Computed values

## Nb₇O₈ in Cmmm
r2SCAN results
formation energy: -2.33 eV per atom